{"formula": "slab model of the tetragonal HfO2 (101) surface (P42/nmc, free-standing, 5 cation layers)", "case": "indexed on a 3.6 × 3.6 × 5.2 Å cell, with 1 × (3 O replaced by 2 N) on each face per 45 Å² cell", "xc": "r²SCAN+rVV10", "remark": "not checked against measurements; it may have no barrier to the lower form; only metastable", "CN_eff (cation layer 1 from the surface, two-face average)": 5.6, "CN_eff (cation layer 2 from the surface, two-face average)": 6.8, "CN_eff (cation layer 3 from the surface, two-face average)": 6.7}
{"formula": "slab model of the tetragonal ZrO2 (101) surface (P42/nmc, free-standing, 5 cation layers)", "case": "indexed on a 3.6 × 3.6 × 5.2 Å cell, at -1.5% biaxial strain, bare", "xc": "r²SCAN+rVV10", "remark": "not checked against measurements", "CN_eff (cation layer 1 from the surface, two-face average)": 6.3, "CN_eff (cation layer 2 from the surface, two-face average)": 7.1, "CN_eff (cation layer 3 from the surface, two-face average)": 7.0}
{"formula": "slab model of the tetragonal Hf0.5Zr0.5O2 (101) surface (P42/nmc, free-standing, 5 cation layers)", "case": "indexed on a 3.6 × 3.6 × 5.2 Å cell, Hf and Zr in alternate planes, with 2 H2O taken up on each face per 45 Å² cell", "xc": "r²SCAN+rVV10", "remark": "not checked against measurements; it may have no barrier to the lower form; sensitive to the arrangement of H; only metastable", "ECN of cation layer 1 from the higher-vacuum-level face": 6.2, "ECN of cation layer 2 from the higher-vacuum-level face": 6.4, "ECN of cation layer 3 from the higher-vacuum-level face": 6.5, "ECN of cation layer 4 from the higher-vacuum-level face": 6.3, "ECN of cation layer 5 from the higher-vacuum-level face": 5.8}
{"formula": "freestanding corundum-type Al2O3 (α phase, R-3c) nanosheet with (11-20) faces and a thickness of 6 cation layers", "case": "indexed on a 4.8 × 4.8 × 13.0 Å cell, with 2 NH3 taken up on each face per 36 Å² cell", "xc": "r²SCAN+rVV10", "remark": "not checked against measurements", "CN_eff (cation layer 1 from the surface, two-face average)": 5.2, "CN_eff (cation layer 2 from the surface, two-face average)": 5.8, "CN_eff (cation layer 3 from the surface, two-face average)": 5.8}
{"formula": "12-cation-layer free-standing (100) slab of NaCl-type ZnO (Fm-3m)", "case": "bare", "xc": "r²SCAN+rVV10", "remark": "not checked against measurements", "CN_eff (cation layer 1 from the surface, two-face average)": 5.0, "CN_eff (cation layer 2 from the surface, two-face average)": 6.0, "CN_eff (cation layer 3 from the surface, two-face average)": 6.0, "CN_eff (cation layer 4 from the surface, two-face average)": 6.0, "CN_eff (cation layer 5 from the surface, two-face average)": 6.0, "CN_eff (cation layer 6 from the surface, two-face average)": 6.0}
{"formula": "unsupported w-AlN(10-10) film (P6_3mc, 6 cation layers)", "case": "at -2% biaxial strain, bare", "xc": "r²SCAN+rVV10", "remark": "not checked against measurements", "CN_eff (cation layer 1 from the surface, two-face average)": 3.4, "CN_eff (cation layer 2 from the surface, two-face average)": 4.0, "CN_eff (cation layer 3 from the surface, two-face average)": 4.0}
{"formula": "8-cation-layer free-standing (100) slab of NaCl-type MgO (Fm-3m)", "case": "at -2% biaxial strain, bare", "xc": "r²SCAN+rVV10", "remark": "not checked against measurements", "CN_eff (cation layer 1 from the surface, two-face average)": 5.0, "CN_eff (cation layer 2 from the surface, two-face average)": 5.9, "CN_eff (cation layer 3 from the surface, two-face average)": 6.0, "CN_eff (cation layer 4 from the surface, two-face average)": 6.0}
{"formula": "free-standing (0001) film of 4 cation layers cut from hexagonal (P-3m1) La2O3", "case": "indexed on a 3.9 × 3.9 × 6.1 Å cell, at +2% biaxial strain, bare", "xc": "r²SCAN+rVV10", "remark": "not checked against measurements", "CN_eff (cation layer 1 from the surface, two-face average)": 5.0, "CN_eff (cation layer 2 from the surface, two-face average)": 6.1}
{"formula": "unsupported ultrathin film of rutile-phase TiO2 (P42/mnm) consisting of 6 cation planes parallel to (100)", "case": "2×2 cell, with 1 H2O taken up on each face per 54 Å² cell", "xc": "r²SCAN+rVV10", "remark": "not checked against measurements", "CN_eff (cation layer 1 from the surface, two-face average)": 4.7, "CN_eff (cation layer 2 from the surface, two-face average)": 5.7, "CN_eff (cation layer 3 from the surface, two-face average)": 5.8}
{"formula": "10-cation-layer free-standing (110) slab of NaCl-type GaN (Fm-3m)", "case": "bare", "xc": "r²SCAN+rVV10", "remark": "not checked against measurements; it may have no barrier to the lower form; only metastable", "CN_eff (cation layer 1 from the surface, two-face average)": 3.9, "CN_eff (cation layer 2 from the surface, two-face average)": 5.6, "CN_eff (cation layer 3 from the surface, two-face average)": 5.9, "CN_eff (cation layer 4 from the surface, two-face average)": 6.0, "CN_eff (cation layer 5 from the surface, two-face average)": 6.0}